Simulation summary

Compound, Space group, System, Method, Result
ordered Cd0.75Zn0.25S0.25Te0.75, R3m, -, PBEsol, C33 80.33 GPa; C44 13.99 GPa; median photon energy hν for optical transitions 4.147 eV; Voigt-Reuss-Hill Poisson ratio ν_VRH 0.342; vL (polycrystal) 3.490 km/s; polycrystalline shear wave velocity 1.709 km/s
ordered Ta0.5Nb0.5C, P-3m1, -, PET-MAD-S 1.6 (machine-learned potential), bulk modulus B 244 GPa
ordered Ba0.25Sr0.25Ca0.5Se2, P422, -, HSE06, density 4.795 g cm⁻³; average nearest-neighbor distance 2.655 Å; lattice constant a 6.388 Å; c-axis lattice parameter 7.949 Å; avg. 1NN shell distance (Se site) 2.386 Å
CaMgSb, I4/mmm, -2% uniaxial strain along [001], PBEsol, electronic density of states near the Fermi level (within about 0.2 eV) 0.259 states/eV per atom; energy difference ΔE with respect to the unstrained lattice 3.261 meV atom⁻¹; uniaxial normal stress (compression negative) -1.990 GPa